Calculated properties

ScYO3 (space group C2/m) by PBEsol (remark: doubtful) => mean electron effective mass 1.77 m_e